In on the Si site near the interface of Si₃N₄ on Si(001), in the silicon, 3.9 Å away from interface 1 | TASK (remark: one site in one model; one charge is only metastable; the same calculation in HSE06 missed its lab check) | thermodynamic transition level ε(+1/0) relative to the Si valence band maximum: -0.16 eV | thermodynamic transition level ε(+1/-1) relative to the Si valence band maximum: -0.06 eV
HfZrO4 [Pc], C on O's site next to Sc on Hf's site, polar orthorhombic phase, Hf and Zr in alternate (001) planes, charge 0, spin 1/2, on the O site with 2 Hf and 1 Zr at a mean 2.11 Å, about C1 symmetry, nucleus: Zr with 6 O at 2.04 to 2.34 Å and 1 C at 2.36 Å, 2.36 Å from the atom with the most spin | DD-PBE0 on HSE06 geometries (remark: this charge is never the stable one) | CQ(⁹¹Zr): -39.6 MHz | net spin within the atom's Voronoi cell: 0.070 electrons
diamond-cubic Ge [Fd-3m], S on Ge's site next to interstitial O, at the measured lattice, charge +1, Cs symmetry, local vibrational mode: the highest of 3, an asymmetric Ge-O-Ge stretch | HSE06 (remark: the cell may be too small) | harmonic frequency calculated in the 64-atom host supercell with one k-point: 878 cm^-1
4H-SiC [P63mc], C on Si's site next to C on Si's site, 4H polytype, charge +1, spin 1/2, on the quasi-cubic site of Si and the quasi-cubic site of Si, about C1 symmetry, nucleus: C with 1 C at 1.66 Å and 3 Si at 1.92 to 1.94 Å, 2.51 Å from the atom with the most spin | HSE06 | ¹³C hyperfine A-tensor eigenvalue closest to zero: 45.3 MHz | principal ¹³C hyperfine coupling constant of intermediate magnitude: 45.6 MHz | principal ¹³C hyperfine coupling constant of largest magnitude: 62.7 MHz | core polarisation term of the ¹³C isotropic HFCC: -4.95 MHz
Co(0001) + 4.8 Cl/nm² (adsorbed on the bare surface), in-plane supercell area: 0.63 nm2 | RPBE//r2SCAN+rVV10 (remark: r2SCAN+rVV10 missed its lab check on level shifts) | WF: 4.89 eV | change in surface work function compared with the surface before modification: 0.07 eV
the aqueous oxidation of the Si-H bond of SiH(CH3)2-H (a cluster model of hydrogen-rich SiC or SiCO) by peracetic acid, 3 further explicit waters, etchant at 1 mol/L, one-step oxidation | r2SCAN-D4/SMD//B3LYP-D4 (remark: this method missed its lab check; the change with temperature is unreliable; B3LYP-D4 and ωB97M-V disagree, so the saddle may be misplaced) | log₁₀(k_TST/s⁻¹) per bond (80 °C, [etchant] = 1 M): 0.8
outward diffusion of S at the Si-terminated Mo3Si(110) surface, 1.5 S atoms/nm², from its most stable site 2.15 to 4.3 Å deep to that up to 2.15 Å deep | BEEF-vdW + harmonic transition-state theory on rescaled rev-vdW-DF2 geometries and vibrations (remark: not checked against measurements; metastable, as a structure with a displaced host atom lies over 1 eV lower) | rate constant at 200 °C expressed as log₁₀(k/s⁻¹): 3.0 | rate constant at 300 °C expressed as log₁₀(k/s⁻¹): 4.7 | rate constant at 400 °C expressed as log₁₀(k/s⁻¹): 5.9
a 5-layer stack of H-MoTe2 in AbA BcB CaC BcB CaC stacking, sites lettered from the bottom, anions in capitals | rev-vdW-DF2 (remark: not checked against measurements) | VBM energy with the top-side vacuum level set to zero: -5.024 eV | CBM energy referenced to the top-surface vacuum level: -4.208 eV